DFT results

Calculations on rhombohedral Ca₂Ir₃Pb (R3̄m) with rSCAN (remark: doubtful: it includes the strain energy of another functional's geometry) yield a formation energy of -0.3 eV/atom. With MACE-MPA-0 (machine-learned potential), we obtain for tetragonal Ba₃Bi₂Se₇ (I4/mmm) a formation energy of -1.0 eV/atom. With SOGGA11, we obtain for orthorhombic TiHf₂NbO₈ (C222) (remark: doubtful: it includes the strain energy of another functional's geometry) a formation energy of -2.9 eV/atom. Calculations on orthorhombic CuAg₅ (Cmmm) with optB88-vdW (remark: doubtful: it includes the strain energy of another functional's geometry) yield a formation energy of 0.1 eV/atom. With MS2, we obtain for rhombohedral Sb₆TeO₁₂ (R3̄) a formation energy of -1.4 eV/atom. With vdW-DF-C09, we obtain for tetragonal Li₂BaAsP (I4mm) a formation energy of -1.0 eV/atom. With TM, we obtain for orthorhombic IrTl₂BiO₈ (Cmmm) (remark: doubtful: it includes the strain energy of another functional's geometry) a formation energy of -0.8 eV/atom. Calculations on tetragonal TaTi₂Mo₃ (I4/mmm) with r2SCAN+SOC (remark: doubtful: it includes the strain energy of another functional's geometry) yield a formation energy of -0.1 eV/atom. Calculations on orthorhombic YIr₂B₂ (Fddd) with PBEsol yield a formation energy of -0.7 eV/atom. With PBEsol, we obtain for tetragonal CaBeZn₂S₄ (I4̄2m) a formation energy of -1.1 eV/atom. With r2SCAN, we obtain for monoclinic AgTlBr₂Cl₂ (Cm) (remark: doubtful: it includes the strain energy of another functional's geometry) a formation energy of -0.7 eV/atom. Calculations on trigonal Ni₂AuCuSn₄ (P3̄m1) with r2SCAN yield a formation energy of -0.2 eV/atom. Calculations on Co8NiIr (P3m1) with PBEsol yield a formation energy of 0.1 eV/atom. With r2SCAN, we obtain for trigonal InMnGaCl₆ (P312) (FM state) (remark: doubtful: it includes the strain energy of another functional's geometry) a formation energy of -1.3 eV/atom. With r2SCAN, we obtain for monoclinic SrCa₄MgS₆ (C2/m) a formation energy of -2.3 eV/atom. With MACE-MPA-0 (machine-learned potential), we obtain for trigonal ordered Ta₀.₅Nb₀.₅N (P3̄m1) a formation energy of -1.0 eV/atom. Calculations on trigonal GaAl₂N₂As (P3m1) with PBEsol yield a formation energy of -0.7 eV/atom. Calculations on Ba2IrCuGa4 (Amm2) with PBEsol yield a formation energy of -0.4 eV/atom. Calculations on Na2BeGeAs2 (P3m1) with LDA yield a formation energy of -0.3 eV/atom. Calculations on trigonal Hf₄TiS₄Se₆ (P3m1) with rev-vdW-DF2 yield a formation energy of -1.5 eV/atom. With RPA@r2SCAN, we obtain for monoclinic Zr₂V₂C₃ (C2/m) a formation energy of -0.8 eV/atom. Calculations on Mg3LiHg2 (P4/mmm) with r2SCAN yield a formation energy of -0.2 eV/atom. With PET-OMat-S (machine-learned potential), we obtain for monoclinic PbSn₄HgSe₆ (P2/m) a formation energy of -0.4 eV/atom. Calculations on orthorhombic La₂Ag₃Pd (Pmm2) with HSE06 yield a formation energy of -0.5 eV/atom. Calculations on orthorhombic Sc₂SbTe (Pmmn) with r2SCAN yield a formation energy of -1.3 eV/atom. Calculations on rhombohedral KZn₂BO₃F₂ (R32) with r2SCAN+D3(BJ) (remark: doubtful: it includes the strain energy of another functional's geometry) yield a formation energy of -2.4 eV/atom. With optB88-vdW, we obtain for rhombohedral Pd₃In₄ (R3̄m) (remark: doubtful: it includes the strain energy of another functional's geometry) a formation energy of -0.3 eV/atom. Calculations on trigonal Rh₂Mg₃ (P3̄m1) with HSE06 yield a formation energy of -0.4 eV/atom. With rev-vdW-DF2, we obtain for tetragonal Pt₄CuAl₅ (P4/mmm) (remark: doubtful: it includes the strain energy of another functional's geometry) a formation energy of -0.8 eV/atom. With LDA, we obtain for tetragonal NbCo₄Ag₅ (P4/mmm) (remark: doubtful: it includes the strain energy of another functional's geometry) a formation energy of 0.4 eV/atom. With LDA, we obtain for In2Al4P3Sb3 (P-4m2) (remark: doubtful: it includes the strain energy of another functional's geometry) a formation energy of -0.2 eV/atom. With N12, we obtain for rhombohedral MoRu (R3̄m) a formation energy of 0.1 eV/atom.